First-principles data

hybrid DFT (HSE06) gives Mg₃CaO₄ (Cmmm, #65) a computed direct band gap of 5.777 eV.

DFT-PBEsol gives CsK₂AsO₄ (I4̄2m, #121) (under 2.5 GPa) a computed direct band gap of 3.829 eV.

PBE0 gives In2Al2AsP3 (P-4m2) a computed direct band gap of 2.983 eV.

DFT (r2SCAN) gives Ga₂Al₃P₂Sb₃ (R3m, #160) a computed direct band gap of 0.765 eV.

DFT (r2SCAN) gives BeAg₂GeTe₃Se (P1, #1) (in the unit cell of BeAg₂SnTe₃Se) a computed direct band gap of 0.650 eV.

hybrid DFT (HSE06) gives Na2SnTeO6 (R3) a computed direct band gap of 4.538 eV.

GW (G₀W₀@HSE06) gives Li₂GeS₃ (Cc, #9) a computed direct band gap of 4.736 eV.

hybrid DFT (HSE06) gives RbCsMgBrCl₃ (I4mm, #107) ((001) in-plane biaxial strain of +3%, no out-of-plane cell relaxation) a computed direct band gap of 5.645 eV, an elastic strain energy of 7.526 meV/atom and a mean in-plane stress (negative in compression) of 1.137 GPa.